| Compound | Symmetry | Case | Method | Remark | Enthalpy of formation [eV/atom] |
|---|---|---|---|---|---|
| Hf3Sc | P63/mmc | - | rVV10 | doubtful: it includes the strain energy of another functional's geometry | 0.0 |
| ordered W0.5Mo0.5Se1.5Te0.5 | Pmn21 | 2D form, 1 monolayer | r2SCAN+rVV10 | doubtful: it includes the strain energy of another functional's geometry | -0.5 |
| Cd6S4SeTe | Cm | - | PBEsol | - | -0.5 |
| Sr2N | R-3m | - | PBE | doubtful: it includes the strain energy of another functional's geometry | -0.6 |
| ordered PtSe0.25S1.25Te0.5 | - | 2D form | PBE | doubtful: it includes the strain energy of another functional's geometry | -0.3 |
| SbScSe2Te | R3m | 2D form, 1 monolayer | MACE-MPA-0 (machine-learned potential) | doubtful: it includes the strain energy of another functional's geometry | -0.8 |
| ScSi4Sr | I-4m2 | - | PET-OMat-S (machine-learned potential) | - | -0.3 |
| ordered Nb0.8Ta0.2N | Amm2 | - | PBE | - | -1.2 |
| Cd3ZnTeSe3 | Amm2 | - | r2SCAN | - | -0.7 |
| NbMoSe4 | Cm | sheet, 1 layer | r2SCAN+D3(BJ)-ATM | - | -0.8 |
| ordered Hf0.5Zr0.5In | P21/m | - | PBEsol | - | -0.1 |
| Co4Fe6NiPd | I4/mmm | - | PET-OMat-S (machine-learned potential) | - | 0.0 |
| ZrGe2Si3N8 | Pm | - | PBE | doubtful | -0.7 |
| Ge5P6Si | Cm | - | PET-OMat-S+D3(BJ) (machine-learned potential) | - | 0.0 |
| Be3ZnO4 | Amm2 | - | PBE | doubtful: it includes the strain energy of another functional's geometry | -2.3 |
| InAlSe3 | R32 | - | MACE-MPA-0 (machine-learned potential) | - | -0.6 |